DFT results

Calculations on InScN2 (space group P-4m2) (-0.5% biaxial strain in the (001) plane) with GW (G₀W₀@PBE) yield a calculated band gap of 2.06 eV.